With DFT-PBEsol, we obtain for monoclinic K2SbBr5 (C2, #5) (remark: without LO-TO splitting) a highest phonon wavenumber at q = 0 (without LO–TO splitting) of 168 1/cm.